DFT results

Si diffusion along the Σ17 (530)[001] symmetric tilt grain boundary in bcc W by DFT (PBEsol) (remark: the same calculation in r2SCAN missed its lab check; may depend on the cell's width) -> migration energy of the Si–vacancy pair on W sites along [001] 1.93 eV